We ran r2SCAN+rVV10 on the (110) facet of titanium dioxide-II (7.0 Å film) and found that its surface energy is 1.2 J m-2. Experiment gives TiO2 (rutile, P42/mnm) a mean surface energy of 2.2 J/m² (anhydrous surface).

We ran PBEsol on the (100) facet of Ba2LaRh in #129 (8.2 Å film) and found that its surface energy is 0.6 J m-2.

When the (100) facet of PdZrSb2 in #129 (6.3 Å film) is calculated with r2SCAN+SOC (remark: doubtful: it includes the strain energy of another functional's geometry), the surface energy is 1.0 J m-2.

When the (010) facet of Y2ScIn3Se6 in #12 (6.0 Å film) is calculated with PET-OMat-S (machine-learned potential), the surface energy is 0.6 J m-2.